Relaxed structures from a DFT study of randomly placed Ag atoms on Ni sites in NiSi (Pnma); 3.1 per 100 lattice sites, or 6% of the Ni sites

They can include metastable forms, forms that only their symmetry keeps from distorting, and reference structures, such as a clean host or a free molecule. Many lattices were held, and may come from another functional. Learned potentials proposed many of the starting structures, and made any amorphous part.

A periodic cell (6 Ag, 90 Ni and 96 Si atoms), relaxed in PBEsol with the lattice free:
192
Lattice="-0.0089 6.76 -11.1391 -10.2962 -6.745 -5.5689 -10.2893 6.747 5.5539" pbc="T T T"
Ni -10.44 -0.836 -15.043
Si -11.969 0.884 -14.408
Si -13.809 2.545 -13.457
Si -8.706 2.629 -13.548
Ag -5.098 4.308 -12.959
Ni -10.285 0.86 -12.896
Ni -15.388 4.249 -12.903
Ni -10.297 4.247 -12.918
Ag -7.69 0.798 -12.179
Ni -12.824 0.879 -12.186
Ni -12.839 4.227 -12.205
Ni -7.706 4.245 -12.23
Si -16.355 5.918 -11.659
Si -11.278 5.932 -11.653
Si -11.247 -0.852 -11.628
Si -5.901 2.535 -11.553
Si -11.231 2.559 -11.626
Si -6.121 6.013 -11.507
Si -9.492 4.31 -10.75
Si -14.514 0.851 -10.676
Si -14.5 4.232 -10.665
Si -9.585 0.784 -10.602
Si -9.481 -2.527 -10.54
Si -4.131 4.23 -10.513
Ni -18.065 5.905 -10.178
Ni -12.92 -0.835 -10.085
Ni -12.924 2.54 -10.102
Ag -7.799 2.579 -10.063
Ni -12.937 5.924 -10.109
Ni -7.833 5.892 -10.102
Ni -2.621 5.951 -10.096
Ni -7.762 -0.832 -10.032
Ni -10.346 -4.249 -9.373
Ni -15.467 2.513 -9.399
Ni -10.374 2.579 -9.386
Ni -15.453 5.921 -9.432
Ni -10.415 5.928 -9.433
Ni -5.143 5.943 -9.378
Ni -10.404 -0.859 -9.338
Ni -5.179 2.527 -9.335
Si -17 4.238 -8.982
Si -17.004 7.596 -9.008
Si -6.734 7.613 -8.984
Si -11.95 7.599 -8.862
Si -11.966 -2.546 -8.823
Si -11.973 0.866 -8.831
Si -11.994 4.232 -8.847
Si -1.689 4.236 -8.83
Si -6.745 0.745 -8.727
Si -6.733 4.368 -8.725
Si -19.06 5.886 -8.101
Si -8.742 5.823 -7.967
Si -13.712 9.212 -7.954
Si -8.703 9.381 -7.986
Si -13.763 -0.839 -7.862
Si -8.669 -0.849 -7.862
Si -13.788 2.528 -7.875
Si -3.462 2.523 -7.855
Si -13.797 5.904 -7.882
Si -3.46 5.942 -7.856
Si -8.757 2.554 -7.706
Ni -10.258 -2.546 -7.316
Ni -15.38 0.826 -7.316
Ni -10.289 0.825 -7.316
Ni -5.037 0.801 -7.307
Ni -15.383 4.193 -7.317
Ni -10.32 4.245 -7.318
Ni -5.021 4.252 -7.307
Ni -15.37 7.61 -7.342
Ni -10.269 7.613 -7.328
Ni -5.106 7.604 -7.312
Ni -10.278 10.991 -7.35
Ni -12.827 -2.543 -6.615
Ni -7.681 -2.521 -6.607
Ni -7.698 0.827 -6.614
Ni -12.823 0.852 -6.613
Ag -17.964 4.247 -6.587
Ni -12.832 4.22 -6.622
Ni -2.521 4.219 -6.609
Ni -7.687 4.291 -6.604
Ni -12.816 7.585 -6.622
Ag -7.686 7.59 -6.594
Ni -12.828 10.974 -6.647
Ni -7.674 10.95 -6.639
Si -5.955 2.532 -6.167
Si -11.217 -4.215 -6.064
Si -11.251 -0.873 -6.067
Si -11.228 2.533 -6.05
Si -11.247 5.935 -6.055
Si -11.231 9.301 -6.081
Si -11.254 12.672 -6.111
Si -6.07 -0.84 -6.048
Si -16.281 2.444 -5.995
Si -5.976 5.838 -5.972
Si -16.168 5.906 -5.957
Si -5.982 9.365 -6.013
Si -9.404 -5.913 -5.123
Si -14.513 -2.516 -5.087
Si -9.382 -2.525 -5.111
Si -14.497 0.829 -5.08
Si -9.489 0.772 -5.137
Si -4.211 0.856 -5.097
Si -14.494 4.18 -5.08
Si -4.195 4.208 -5.057
Si -9.473 4.314 -5.141
Si -14.478 7.595 -5.059
Si -9.39 10.97 -5.148
Si -9.491 7.602 -4.99
Ni -7.794 -4.251 -4.581
Ni -7.794 -0.778 -4.556
Ag -7.762 2.544 -4.555
Ni -12.917 -4.207 -4.536
Ni -12.92 -0.843 -4.53
Ni -18.051 2.518 -4.504
Ni -12.907 2.523 -4.526
Ni -2.617 2.529 -4.525
Ni -12.908 5.895 -4.517
Ni -7.764 5.882 -4.49
Ni -12.895 9.264 -4.529
Ni -7.765 9.293 -4.53
Ni -10.38 -4.208 -3.867
Ni -5.16 -0.817 -3.872
Ni -10.392 9.333 -3.852
Ni -10.373 -0.873 -3.835
Ni -15.486 -0.838 -3.831
Ni -15.481 2.518 -3.815
Ni -10.341 2.538 -3.838
Ni -5.186 2.525 -3.822
Ni -15.437 5.874 -3.798
Ni -10.374 5.9 -3.797
Ni -5.154 5.924 -3.806
Si -6.907 -2.519 -3.42
Si -11.983 -2.53 -3.279
Si -17.094 0.835 -3.26
Si -11.945 0.843 -3.278
Si -1.63 0.858 -3.281
Si -17.089 4.212 -3.254
Si -11.947 4.201 -3.265
Si -11.949 7.59 -3.261
Si -6.788 7.598 -3.26
Si -6.748 0.752 -3.172
Si -6.737 4.317 -3.162
Si -3.373 -0.741 -2.369
Si -8.698 9.198 -2.4
Si -13.788 -0.833 -2.317
Si -8.659 -0.831 -2.333
Si -18.929 2.528 -2.304
Si -13.783 2.533 -2.314
Si -3.503 2.533 -2.312
Si -13.743 5.881 -2.296
Si -8.649 5.912 -2.296
Si -8.732 2.543 -2.165
Ni -15.389 0.846 -1.76
Ni -10.267 0.82 -1.756
Ni -15.388 4.213 -1.751
Ni -10.276 10.954 -1.758
Ni -5.066 0.817 -1.714
Ni -10.259 4.246 -1.744
Ni -5.061 4.233 -1.713
Ni -10.262 7.589 -1.745
Ni -17.969 0.833 -1.061
Ni -12.824 0.856 -1.068
Ni -12.806 4.208 -1.053
Ni -7.671 7.616 -1.055
Ni -7.699 0.841 -1.024
Ni -2.512 0.887 -1.046
Ni -7.666 4.237 -1.024
Ni -12.797 7.589 -1.049
Si -16.363 2.529 -0.517
Si -11.214 2.533 -0.517
Si -6.055 2.534 -0.494
Si -11.204 5.91 -0.481
Si -6.067 5.917 -0.469
Si -11.207 9.271 -0.478
Si -14.513 0.855 0.44
Si -14.504 4.226 0.435
Si -9.405 0.848 0.468
Si -4.2 0.867 0.481
Si -9.378 4.236 0.464
Si -9.355 7.593 0.467
Ni -12.906 2.528 1.003
Ni -7.77 2.551 1.005
Ni -12.896 5.913 1.009
Ni -7.76 5.907 1.04
Ni -15.464 2.55 1.681
Ni -10.371 2.543 1.691
Ni -5.181 2.557 1.726
Ni -10.328 5.912 1.725
Si -11.957 4.222 2.269
Si -6.786 4.22 2.29
Si -8.637 5.896 3.252
Ni -10.239 7.587 3.802

A periodic cell (6 Ag, 90 Ni and 96 Si atoms), relaxed in PBEsol with the lattice free:
192
Lattice="-0.0044 0.0056 -11.1338 -10.2943 -10.1398 0.0009 -10.2797 10.1247 -0.009" pbc="T T T"
Si -14.679 -2.587 -10.692
Si -9.341 -2.509 -10.656
Si -4.226 -2.524 -10.658
Si -4.233 0.832 -10.657
Si -14.592 0.947 -10.67
Si -9.359 0.859 -10.669
Si -4.323 4.108 -10.72
Si -9.359 4.215 -10.667
Si -14.486 4.252 -10.649
Si -9.39 7.567 -10.64
Si -9.488 -9.296 -10.497
Si -9.279 -5.897 -10.519
Ni -7.754 -7.579 -10.05
Ag -12.933 -4.248 -10.085
Ni -7.742 -4.175 -10.082
Ni -18.053 -0.889 -10.065
Ag -12.896 -0.858 -10.13
Ni -2.629 -0.852 -10.089
Ni -7.755 -0.833 -10.091
Ni -12.895 2.525 -10.089
Ni -7.762 2.52 -10.09
Ni -12.916 5.908 -10.091
Ni -7.774 5.877 -10.099
Ni -2.675 2.544 -10.043
Ni -15.498 -4.301 -9.381
Ni -10.302 -4.199 -9.364
Ni -5.194 -4.199 -9.398
Ni -15.475 -0.839 -9.363
Ni -10.3 -0.82 -9.397
Ni -5.193 -0.84 -9.4
Ni -10.302 2.549 -9.399
Ni -5.214 2.495 -9.386
Ni -15.48 2.592 -9.368
Ni -10.346 5.881 -9.402
Ni -10.361 9.23 -9.389
Ni -10.347 -7.568 -9.343
Si -17.1 -2.585 -8.857
Si -6.798 -5.871 -8.82
Si -6.781 -2.508 -8.821
Si -17.087 0.843 -8.847
Si -6.801 0.838 -8.824
Si -1.683 0.835 -8.832
Si -11.858 0.946 -8.764
Si -11.934 4.218 -8.842
Si -6.806 4.197 -8.826
Si -11.96 7.578 -8.839
Si -11.923 -6.009 -8.704
Si -11.806 -2.521 -8.658
Si -8.633 -7.573 -7.862
Si -8.604 -4.202 -7.856
Si -18.944 -0.872 -7.884
Si -3.507 -0.85 -7.879
Si -8.613 -0.831 -7.87
Si -8.624 2.529 -7.87
Si -13.758 2.555 -7.886
Si -13.785 5.914 -7.881
Si -8.649 5.871 -7.897
Si -3.529 2.521 -7.841
Si -13.858 -4.262 -7.705
Si -13.852 -0.855 -7.717
Ni -10.267 -9.3 -7.352
Ni -15.372 0.921 -7.352
Ni -10.213 -5.896 -7.283
Ni -15.416 -2.61 -7.347
Ni -5.099 -2.521 -7.302
Ni -5.111 0.832 -7.306
Ni -10.198 0.855 -7.275
Ni -15.374 4.244 -7.32
Ni -10.242 4.208 -7.316
Ni -5.128 4.18 -7.287
Ni -10.256 7.567 -7.342
Ni -10.15 -2.52 -7.235
Ni -17.983 0.865 -6.662
Ni -7.698 7.545 -6.658
Ni -12.828 -5.944 -6.564
Ni -7.664 -5.886 -6.615
Ni -12.765 -2.534 -6.582
Ni -7.65 -2.514 -6.602
Ni -7.668 0.845 -6.607
Ni -2.546 0.823 -6.625
Ni -12.764 0.86 -6.626
Ni -12.801 4.228 -6.634
Ni -7.677 4.206 -6.612
Ni -12.821 7.593 -6.629
Si -16.367 -0.844 -6.359
Si -11.245 -7.61 -6.093
Si -6.055 -4.205 -6.055
Si -0.936 -0.854 -6.087
Si -16.342 2.558 -6.081
Si -11.233 5.884 -6.075
Si -11.181 -4.222 -6.035
Si -11.173 -0.828 -6.02
Si -6.066 -0.842 -6.043
Si -11.188 2.544 -6.042
Si -6.077 2.509 -6.04
Si -6.098 5.884 -6.044
Si -9.479 -9.224 -5.175
Si -14.499 -2.646 -5.19
Si -14.458 0.952 -5.178
Si -9.46 7.49 -5.162
Si -14.533 -5.942 -5.077
Si -9.367 -5.888 -5.1
Si -4.217 -2.527 -5.089
Si -4.238 0.82 -5.1
Si -9.349 0.852 -5.066
Si -9.368 4.207 -5.104
Si -14.483 4.255 -5.131
Si -9.328 -2.515 -5.048
Ni -7.782 -7.566 -4.618
Ni -12.903 -4.205 -4.557
Ag -18.059 -0.863 -4.562
Ni -2.646 2.466 -4.558
Ni -7.737 -4.212 -4.539
Ni -12.889 -0.833 -4.529
Ni -7.748 -0.829 -4.519
Ni -2.617 -0.847 -4.532
Ni -7.761 2.526 -4.523
Ni -12.877 2.557 -4.537
Ni -12.902 5.907 -4.534
Ni -7.79 5.89 -4.529
Ni -10.391 -7.597 -3.892
Ni -15.41 2.6 -3.863
Ni -10.362 9.266 -3.887
Ni -15.48 -4.25 -3.838
Ni -10.313 -4.206 -3.847
Ni -5.176 -4.215 -3.839
Ag -15.462 -0.881 -3.796
Ni -10.322 -0.83 -3.814
Ni -5.183 -0.848 -3.83
Ni -10.329 2.547 -3.832
Ni -5.197 2.515 -3.837
Ni -10.356 5.865 -3.836
Si -12.071 -5.94 -3.401
Si -6.783 -5.9 -3.285
Si -11.929 -2.538 -3.282
Si -6.76 -2.513 -3.284
Si -6.782 0.845 -3.267
Si -1.655 0.829 -3.265
Si -11.931 0.864 -3.276
Si -16.986 1.059 -3.311
Si -11.942 4.224 -3.26
Si -6.803 4.206 -3.278
Si -11.95 7.586 -3.285
Si -17.131 -2.739 -3.127
Si -8.612 -7.616 -2.481
Si -8.53 -4.145 -2.358
Si -13.775 -4.263 -2.336
Si -3.5 -0.858 -2.315
Si -8.62 -0.824 -2.318
Si -8.627 2.532 -2.32
Si -3.501 2.496 -2.326
Si -13.766 2.559 -2.322
Si -13.767 5.91 -2.318
Si -8.682 5.876 -2.29
Si -19.134 -0.983 -2.227
Si -13.66 -0.833 -2.203
Ag -10.265 -5.947 -1.787
Ni -10.189 -2.544 -1.796
Ni -10.224 0.899 -1.764
Ni -5.114 4.188 -1.768
Ni -15.37 4.266 -1.76
Ni -10.281 -9.262 -1.724
Ni -15.371 -2.612 -1.728
Ni -5.091 -2.538 -1.739
Ni -5.097 0.831 -1.743
Ni -15.363 0.889 -1.704
Ni -10.247 4.208 -1.741
Ni -10.31 7.509 -1.729
Ni -12.85 -5.967 -1.079
Ni -7.675 -5.92 -1.07
Ni -12.819 -2.591 -1.081
Ni -7.666 0.836 -1.054
Ni -12.802 0.912 -1.05
Ni -7.677 4.199 -1.058
Ni -12.817 7.591 -1.057
Ni -17.988 -2.559 -1.001
Ni -7.644 -2.495 -1.048
Ag -17.966 0.816 -0.976
Ni -2.548 0.816 -1.046
Ni -12.813 4.217 -1.049
Si -11.094 -0.838 -0.616
Si -6.075 -4.206 -0.482
Si -11.117 -4.113 -0.475
Si -0.931 -0.86 -0.483
Si -6.055 -0.845 -0.481
Si -11.197 2.544 -0.468
Si -6.094 2.497 -0.5
Si -6.085 5.848 -0.481
Si -11.232 5.866 -0.459
Si -11.292 -7.698 -0.365
Si -16.268 -0.922 -0.436
Si -16.284 2.663 -0.428

A periodic cell (6 Ag, 90 Ni and 96 Si atoms), relaxed in PBEsol with the lattice free:
192
Lattice="5.161 0.0043 -11.1402 10.3233 6.7281 5.568 5.1638 -13.4652 0.0063" pbc="T T T"
Si 6.074 -2.535 -10.659
Ni 7.646 -7.511 -10.085
Ni 7.681 -4.214 -10.101
Ni 7.69 -0.874 -10.1
Ni 10.309 -10.96 -9.411
Ni 10.295 -7.508 -9.402
Ni 10.274 -4.221 -9.402
Ni 5.116 -0.837 -9.399
Si 8.545 -9.248 -8.961
Si 13.82 -9.257 -8.869
Si 8.692 0.804 -8.865
Si 8.653 -5.87 -8.81
Si 8.652 -2.555 -8.836
Si 12.091 -11.027 -7.942
Si 6.815 -7.555 -7.866
Si 12.085 -7.46 -7.932
Si 6.805 -4.217 -7.902
Si 11.994 -4.189 -7.913
Si 6.814 -0.857 -7.899
Si 11.964 -0.856 -7.887
Si 11.921 2.507 -7.759
Ni 15.512 -9.293 -7.351
Ag 10.365 -9.235 -7.367
Ni 10.368 -5.876 -7.321
Ni 15.551 -5.816 -7.35
Ni 10.377 -2.579 -7.343
Ni 5.223 -2.539 -7.309
Ni 10.367 0.836 -7.332
Ni 5.245 0.866 -7.298
Ni 12.942 -9.274 -6.652
Ni 7.784 -9.23 -6.604
Ni 7.764 -5.854 -6.605
Ni 12.969 -5.813 -6.637
Ni 7.772 -2.553 -6.645
Ni 12.954 -2.516 -6.619
Ni 7.799 0.813 -6.634
Ni 12.949 0.812 -6.593
Ni 12.94 4.212 -6.629
Si 14.669 -7.558 -6.192
Si 9.508 -0.875 -6.152
Si 9.367 2.494 -6.062
Si 9.33 -11.006 -5.964
Si 9.361 -7.451 -5.959
Si 9.377 -4.185 -6.042
Si 14.554 -4.155 -6.047
Si 14.567 -0.85 -6.033
Si 4.247 -0.847 -6.049
Si 14.548 2.518 -6.044
Si 11.185 -5.779 -5.151
Si 11.14 4.124 -5.157
Si 6.087 -9.231 -5.09
Si 6.075 -5.868 -5.108
Si 16.285 -5.81 -5.146
Si 5.985 -2.624 -5.138
Si 11.259 -2.526 -5.11
Si 16.42 -2.504 -5.103
Si 11.247 0.814 -5.095
Si 16.377 0.849 -5.091
Si 6.016 0.913 -5.123
Si 11.23 -9.348 -4.991
Ag 18.018 -7.565 -4.56
Ag 12.883 -7.53 -4.567
Ag 7.692 -0.876 -4.558
Ni 7.661 -10.938 -4.504
Ni 7.676 -7.535 -4.516
Ni 17.966 -4.278 -4.516
Ni 7.689 -4.167 -4.52
Ni 12.869 -4.207 -4.515
Ni 2.534 -0.872 -4.532
Ni 12.867 -0.854 -4.53
Ni 7.706 2.49 -4.514
Ni 12.845 2.54 -4.537
Ni 10.233 -10.965 -3.767
Ni 15.444 -7.575 -3.827
Ni 5.124 -7.53 -3.845
Ni 10.294 -7.54 -3.813
Ni 5.093 -4.243 -3.813
Ni 10.303 -4.17 -3.809
Ni 15.448 -4.145 -3.81
Ni 5.109 -0.862 -3.831
Ni 10.291 -0.864 -3.827
Ni 15.434 -0.846 -3.821
Ni 10.3 2.479 -3.821
Ni 15.432 2.509 -3.83
Si 8.64 -9.23 -3.264
Si 8.694 -5.838 -3.269
Si 3.499 -2.545 -3.266
Si 3.496 0.797 -3.278
Si 13.824 0.839 -3.277
Si 13.883 -9.352 -3.189
Si 13.901 -5.779 -3.158
Si 13.831 -2.516 -3.248
Si 8.715 0.895 -3.165
Si 13.862 4.114 -3.181
Si 19.033 -5.804 -3.146
Si 8.717 -2.612 -3.141
Si 6.92 -11.01 -2.329
Si 6.909 -7.459 -2.338
Si 6.801 -4.197 -2.316
Si 12.002 -4.201 -2.291
Si 17.145 -4.195 -2.279
Si 1.665 -0.86 -2.309
Si 12.022 -0.861 -2.328
Si 6.799 2.51 -2.3
Si 11.988 2.511 -2.307
Si 11.906 -7.555 -2.162
Si 17.075 -7.575 -2.172
Si 6.722 -0.874 -2.169
Ni 10.341 -9.262 -1.757
Ag 5.211 -9.241 -1.757
Ni 15.52 0.832 -1.752
Ni 5.214 -5.902 -1.74
Ni 15.558 -5.86 -1.694
Ni 10.368 -5.84 -1.73
Ni 5.176 -2.574 -1.738
Ni 10.42 -2.506 -1.709
Ni 15.534 -2.508 -1.727
Ni 5.175 0.827 -1.748
Ni 10.424 0.764 -1.738
Ni 10.395 4.204 -1.728
Ni 12.945 -9.254 -1.053
Ni 12.953 0.837 -1.054
Ni 7.791 -9.236 -1.043
Ni 12.965 -5.882 -1.011
Ni 18.094 -5.9 -1.002
Ni 7.816 -5.821 -1.036
Ni 2.617 -2.549 -1.046
Ni 7.787 -2.546 -1.009
Ni 12.972 -2.52 -1.032
Ni 2.641 0.796 -1.04
Ni 7.773 0.815 -1.047
Ni 12.946 4.186 -1.022
Si 9.519 2.486 -0.571
Si 9.404 -10.947 -0.485
Si 14.571 -7.579 -0.46
Si 9.388 -7.535 -0.509
Si 4.224 -4.231 -0.461
Si 14.574 -4.189 -0.457
Si 4.212 -0.893 -0.488
Si 14.562 -0.83 -0.474
Si 14.536 2.492 -0.484
Si 4.182 -7.456 -0.382
Si 9.434 -4.173 -0.445
Si 9.402 -0.856 -0.445
Si 11.148 -9.176 0.427
Si 5.979 0.738 0.431
Si 6.099 -12.643 0.464
Si 6.108 -5.864 0.459
Si 11.243 -5.882 0.486
Si 16.404 -5.901 0.51
Si 6.069 -2.55 0.476
Si 11.284 -2.515 0.483
Si 11.247 0.829 0.477
Si 11.238 4.189 0.498
Si 6.188 -9.236 0.619
Ni 7.719 -10.98 1.017
Ni 12.856 -7.596 1.038
Ni 7.729 -7.52 1.032
Ni 7.709 -4.18 1.037
Ni 12.86 -4.244 1.027
Ni 7.685 -0.844 1.042
Ni 12.857 -0.795 1.029
Ag 7.689 2.512 1.003
Ni 12.852 2.505 1.043
Ni 10.262 -7.545 1.744
Ni 10.302 -4.17 1.746
Ni 15.453 -4.208 1.728
Ni 5.098 -0.9 1.748
Ni 5.116 2.513 1.722
Ni 10.276 2.496 1.745
Ni 15.46 -7.572 1.758
Ni 10.305 -0.86 1.755
Si 13.742 -2.516 2.185
Si 13.837 -5.898 2.301
Si 8.696 -5.829 2.287
Si 8.678 -2.513 2.313
Si 13.819 0.839 2.334
Si 8.713 0.727 2.396
Si 8.719 4.289 2.382
Si 11.958 -7.586 3.238
Si 12.015 -4.182 3.248
Si 11.987 2.504 3.241
Si 12.005 -0.844 3.269
Ni 15.554 -5.841 3.801
Ni 10.384 -2.511 3.829
Ni 10.413 4.154 3.827
Ni 10.391 0.826 3.854
Ni 12.918 -5.901 4.487
Ni 12.957 -2.522 4.544
Ni 12.922 0.859 4.535
Si 9.516 5.892 4.969
Si 14.5 -4.319 5.176
